Simulation summary

formula & case & theory & quadrupole coupling eQVzz/h of ²⁷Al [MHz] & net spin on the atom (in its Voronoi cell) [electrons] \\
\hline
wurtzite AlN & molybdenum incorporated on the aluminum sublattice, charge -1, spin 2, about C1 symmetry, nucleus: Al with 4 N at 1.82 to 1.91 Å, 3.11 Å from the atom with the most spin & r²SCAN on HSE06 geometries & -4.83 & 0.052 \\